Computed values

V4AlSe8 (F-43m), neutral Al self-interstitial (Al_{i}), 26-site supercell by DFT-r2SCAN (remark: doubtful: the cells may be in different spin or electronic states, so their differences needn't come from the stated change) -> electronic DOS in a window of about ±0.4 eV centered on the Fermi energy 0.328 states/eV per atom, electron spin polarization in an energy window around EF 26.48 %, cell spin magnetic moment 6.994 μB
SrCa2In2Ge (Cmcm), neutral missing Ge atom (v_{Ge}), 36-site supercell by r2SCAN+D3(BJ) -> electronic DOS in a window of about ±0.4 eV centered on the Fermi energy 0.433 states/eV per atom
Mg4IrZn (I4/mcm), substitutional Cu impurity at the Ir site (Cu_{Ir}), 1 in every 8 substituted by DFT-HSE06 -> electronic DOS in a window of about ±0.4 eV centered on the Fermi energy 0.346 states/eV per atom
LaScAl2 (Fm-3m) by SCAN+rVV10 -> electronic DOS in a window of about ±0.4 eV centered on the Fermi energy 0.456 states/eV per atom